{"compound": "HoAu2Si2", "space_group": "I4/mmm", "method": "r2SCAN meta-GGA", "C11 [GPa]": 187, "C12 [GPa]": 76.9, "C13 [GPa]": 112, "C33 [GPa]": 205, "C44 [GPa]": 64.0, "C66 [GPa]": 28.4}